With rev-vdW-DF2, we obtain for atomic F overlayer on θ-CuAl₂(101), Al/Cu-terminated (lateral cell area: 1.41 nm²) (remark: the surface itself rearranges) a φ (coverage 6.4 nm⁻²) of 5.29 eV and an average QTAIM (Bader) charge per adsorbate at 6.4 nm⁻² of -0.92 e. With DFT-r2SCAN, we obtain for a free-standing 1.78 nm thick (001) film of TiSi2 (Cmcm) (10 atomic layers) (remark: this method missed its lab check on elements' work functions) a work function of 4.47 eV.